According to LDA, ZrO2 (polar orthorhombic Pca2₁) doped with Gd on 6.25% of the cation sublattice and charge-balanced by vacancies on 1.56% of O sites ((111) film, +1% biaxial strain, Zr30Gd2O63 SQS cell, homogeneous polarization switching via Pbcm with O crossing the cation planes) (remark: not checked against measurements) has a switching barrier of 154.2 meV per formula unit, an energy of the reversed state relative to the start, with the dopants left in place of 7.5 meV per formula unit and a spontaneous polarization (half the charge switched along c) of 69.3 μC/cm².

According to LDA, polar orthorhombic (Pca21) ZrO2 with Sc on 12.5% of the cation sites and F on 6.25% of the anion sites (stress-free, one quasi-random Zr28Sc4O60F4 cell, uniform polarization reversal through the tetragonal structure) (remark: not checked against measurements) has a switching barrier of 43.8 meV per formula unit, an energy of the reversed state relative to the start, with the dopants left in place of 5.6 meV per formula unit and a spontaneous polarization (half the charge switched along c) of 51.2 μC/cm².

At the HSE06 on r2SCAN+rVV10 geometries level, Hf0.5Zr0.5O2 (polar orthorhombic Pca2₁) doped with Y on 6.25% of the cation sublattice and charge-balanced by vacancies on 1.56% of O sites ((111) film, equibiaxial strain 0%, one SQS realization (Hf15Zr15Y2O63), lowest unconstrained path found for polarization switching in 32 f.u.) (remark: not checked against measurements) shows a switching barrier of 40.1 meV per formula unit.

According to LDA, wurtzite AlN co-doped with Ca (25% of cation sites) and Zr (25% of cation sites) (zero stress, one Al24Ca12Zr12N48 SQS supercell, best unconstrained minimum-energy path found for switching 48 f.u.) (remark: not checked against measurements) has a switching barrier of 23.1 meV per formula unit.

According to r2SCAN+rVV10, wurtzite-structure Al0.67Sc0.33N with 16.7% of its cation sites occupied by B ((0001) film, equibiaxial strain -2%, one SQS realization (Al24Sc16B8N48), lowest unconstrained path found for polarization switching in 48 f.u.) (remark: not checked against measurements) has a switching barrier of 55.8 meV per formula unit.

At the PBEsol level, HfO2 (polar orthorhombic Pca2₁) doped with Co on 3.12% of the cation sublattice and charge-balanced by vacancies on 1.56% of O sites (zero stress, one Hf31CoO63 SQS supercell, best unconstrained minimum-energy path found for switching 32 f.u.) (remark: not checked against measurements) shows a switching barrier of 56.2 meV per formula unit.

At the r2SCAN level, the polar Pca2₁ phase of ZrO2 with 6.25 cat.% Ge ((001) film, equibiaxial strain 0%, one SQS realization (Zr30Ge2O64), lowest unconstrained path found for polarization switching in 32 f.u.) (remark: not checked against measurements) shows a switching barrier of 6.0 meV per formula unit.

At the LDA level, Hf0.5Zr0.5O2 (polar orthorhombic Pca2₁) doped with Sc on 6.25% of the cation sublattice and charge-balanced by vacancies on 1.56% of O sites (ε = +1% (biaxial), (111) film, Hf15Zr15Sc2O63 SQS supercell, uniform P reversal along the tetragonal-mediated path) (remark: not checked against measurements) shows a switching barrier of 39.8 meV per formula unit, an energy of the reversed state relative to the start, with the dopants left in place of 6.1 meV per formula unit and a spontaneous polarization (half the charge switched along c) of 50.5 μC/cm².